Simulation summary

Li4SrSb2 (R-3m), +1.5% shear strain between [1-100] and [0001] by B1WC => strain energy per atom 0.333 meV per atom, τ_shear 0.313 GPa
Sc2GeSb2Te7 (P-3m1), +1% biaxial strain parallel to (0001) by HSE06 => theoretical energy band gap 0.7 eV
Zn2WMoN4 (P-6m2) by r2SCAN => directional harmonic mean hole mass ⟨1/m_h*⟩⁻¹ 0.726 m_0
Na3LuI6 (R3) by PET-MAD-S 1.6+D3(BJ) (machine-learned potential) => volume 37 Å³/atom
Ba6Bi3IBr2 (C2/m) by SevenNet-l3i5 (machine-learned potential) => bulk modulus B_0 22 GPa
LiBeAs (P4/nmm), -1.5% biaxial strain parallel to (100) by PET-OMat-S (machine-learned potential) => strain energy per atom 2.962 meV per atom, average in-plane normal stress (+ tensile, − compressive) -2.183 GPa
NbNS (Immm) by PET-MAD-S 1.6 (machine-learned potential) => Voigt–Reuss–Hill shear modulus 74.33 GPa, E_VRH 188.8 GPa, Poisson's ratio (Hill) 0.270, longitudinal wave speed c_L in a polycrystal 6.641 km/s, shear sound speed (polycrystalline) 3.729 km/s, θ_D from elastic constants 507.9 K
IrRhCuSi (F-43m) by RPA@r²SCAN => ΔH_f -0.4 eV/atom
Ca4NSbTe (Cmcm) by PET-OMat-S (machine-learned potential) => Voigt–Reuss–Hill shear modulus 30.73 GPa, E_VRH 75.22 GPa, Poisson's ratio (Hill) 0.224, longitudinal wave speed c_L in a polycrystal 4.765 km/s, shear sound speed (polycrystalline) 2.843 km/s, θ_D from elastic constants 314.5 K
Ga2GeSe (I-42d) by MACE-MPA-0+D3(BJ) (machine-learned potential) => frequency of the lowest Γ-point optical mode (negative values denote imaginary frequencies) 46.74 1/cm
MAX-phase V2CGe, external pressure of 6 GPa by HSE06 => volume 11 Å³/atom
Ta2NbCN2 (Ama2), same cell size and shape as Ta2VCN2 by HSE06 => theoretical energy band gap 0.0 eV